Calculations on Mg2ZrGa (P4/mmm, tetragonal) with r2SCAN yield a ρλ product along the least favorable axis of 20.4 ×10⁻¹⁶ Ω m².